RPBE + transition-state theory with a kT/h prefactor predicts that Si dangling bond back-bonded to two Si and one O near the interface of the HfO$_{2}$/SiO$_{2}$/Si(001) stack (0.6 Å into the Si from interface 1, the upper (001) face of Si against SiO2, total charge 0, reaction: Si• + H2S → Si-SH + H) (remark: one path at one site in one model; the released atom ends up bonded, not free; more than one step, with one saddle converged; not checked against measurements) has a decadic logarithm of the forward rate constant in 1/s, corrected for zero-point energy, at 125 °C of 10.0, a decadic logarithm of the forward rate constant in 1/s, corrected for zero-point energy, at 400 °C of 11.4, a decadic logarithm of the ZPVE-corrected rate constant of the reverse reaction in s⁻¹ at 125 °C of -2.0 and a decadic logarithm of the ZPVE-corrected rate constant of the reverse reaction in s⁻¹ at 400 °C of 4.3.